First-principles data

Ac2ZnHg intermetallic [Fm-3m] by PET-OMat-S (machine-learned potential) → V/N 31.7 Å³ per atom